| formula | symmetry | theory | result |
|---|---|---|---|
| Mn5(HAsO4)2(AsO4)2·4H2O | C2/c | r2SCAN+U | effective mass of conduction electrons along a direction inclined 3° to the reciprocal lattice vector a* 0.42 m_0; electron effective mass along a direction 3° from [001] 0.44 m_0; me* along b 0.45 m_0 |
| FrLi5(BO3)2 | C2/c | r2SCAN | effective mass of conduction electrons along a direction inclined 7° to the reciprocal lattice vector a* 0.39 m_0; electron effective mass along a direction 7° from [001] 0.58 m_0; me* along b 0.61 m_0 |
| SrSn(AsO4)2 | C2/m | r2SCAN | me* along b 0.37 m_0; effective mass of conduction electrons along a direction inclined 6° to the reciprocal lattice vector a* 0.50 m_0; electron effective mass along a direction 6° from [001] 0.57 m_0 |
| Na4ZnO3 | Cc | r2SCAN | effective electron mass along a* 0.38 m_0; me* along b 0.40 m_0; electron m* (∥ c) 0.41 m_0 |